With r²SCAN, we obtain for Cs2Hg5Br2Cl10 (C2/m) a magnetization M of 0.00 Bohr magnetons per atom.
Calculations on Na3Ru4P4 (I4/mmm) with r²SCAN yield a magnetization M of 0.00 Bohr magnetons per atom.
With PBE, we obtain for the tantalum molybdenum boride Ta2MoB2 (P4/mbm) a magnetization M of 0.00 Bohr magnetons per atom.
With r²SCAN+U+rVV10, we obtain for the rubidium cobalt palladium chloride Rb2CoPdCl6 (P4/mmm) a magnetization M of 0.00 Bohr magnetons per atom.
Calculations on NiFeSiP (P21/m) with r²SCAN yield a magnetization M of 0.00 Bohr magnetons per atom.
With r²SCAN, we obtain for the rubidium vanadium fluoride RbVF3 (P63/mmc) a magnetization M of 0.00 Bohr magnetons per atom.
With rev-vdW-DF2, we obtain for BIBO (bismuth triborate) a magnetization M of 0.00 Bohr magnetons per atom.
With r²SCAN, we obtain for the magnesium titanium hydride MgTi2H7 (Immm) a magnetization M of 0.00 Bohr magnetons per atom.
Calculations on Tm2PdPt5B2 (P4mm) with PBE (remark: 4f moments left out) yield a magnetization M of 0.00 Bohr magnetons per atom.
Calculations on ZnVO3 (Cmcm) with PBE+U (remark: the magnetic order is undecided) yield a magnetization M of 0.20 Bohr magnetons per atom.
With r²SCAN+U, we obtain for the lithium beryllium cobalt fluoride Li2BeCo2F8 (I212121) a magnetization M of 0.46 Bohr magnetons per atom.
Calculations on sodium triborate (Pc) with PBE yield a magnetization M of 0.00 Bohr magnetons per atom.
With r²SCAN, we obtain for the lithium strontium manganese nitride Li2Sr2MnN4 (Cc) a magnetization M of 0.11 Bohr magnetons per atom.
With r²SCAN, we obtain for YKSiS4 (P21) a magnetization M of 0.00 Bohr magnetons per atom.
With r²SCAN+rVV10, we obtain for the calcium lead hafnium oxide Ca2PbHfO6 (P21/c) a magnetization M of 0.00 Bohr magnetons per atom.
With PBE, we obtain for PN2H (P212121) a magnetization M of 0.00 Bohr magnetons per atom.
Calculations on the samarium nitride Sm4N (Pm-3m) with r²SCAN (remark: 4f moments left out) yield a magnetization M of 0.00 Bohr magnetons per atom.
Calculations on bismuth chloride (Pnma) with r²SCAN+rVV10 yield a magnetization M of 0.00 Bohr magnetons per atom.
With r²SCAN+U, we obtain for the lithium nickel iridium oxide Li2Ni3IrO8 (C2/m) a magnetization M of 0.07 Bohr magnetons per atom.
Calculations on the potassium thallium lead sulfide KTlPb2S3 (Pm) with r²SCAN yield a magnetization M of 0.00 Bohr magnetons per atom.
Calculations on Ag3SO4 (Fm-3m) with LDA yield a magnetization M of 0.00 Bohr magnetons per atom.
Calculations on PbFCl-type strontium fluorochloride with HSE06+D3 yield a magnetization M of 0.00 Bohr magnetons per atom.
With r²SCAN, we obtain for the Y-Pa-Pt compound YPaPt2 (Pmc21) a magnetization M of 0.00 Bohr magnetons per atom.
With r²SCAN, we obtain for Mg2Pt (P-62m) a magnetization M of 0.00 Bohr magnetons per atom.
Calculations on the Li-Tl compound Li5Tl2 (R-3m) with r²SCAN yield a magnetization M of 0.00 Bohr magnetons per atom.
With r²SCAN+rVV10, we obtain for the mercury phosphide HgP2 (Pna21) a magnetization M of 0.00 Bohr magnetons per atom.
With r²SCAN, we obtain for the Cs-Pb-Sn compound CsPbSn (P1) a magnetization M of 0.00 Bohr magnetons per atom.
With r²SCAN+U, we obtain for the francium lithium cerium fluoride Fr2LiCeF6 (Fm-3m) (remark: the magnetic order is undecided) a magnetization M of 0.10 Bohr magnetons per atom.
Calculations on MnC6S (Amm2) with r²SCAN+rVV10 yield a magnetization M of 0.00 Bohr magnetons per atom.
With r²SCAN+rVV10, we obtain for the rubidium scandium fluoride RbScF4 (P21/m) a magnetization M of 0.00 Bohr magnetons per atom.
With r²SCAN+U, we obtain for Sr2TiReO6 (P4/mmm) a magnetization M of 0.00 Bohr magnetons per atom.
With r²SCAN+rVV10, we obtain for the cadmium gold indium selenide Cd2AuInSe4 (I-4) a magnetization M of 0.00 Bohr magnetons per atom.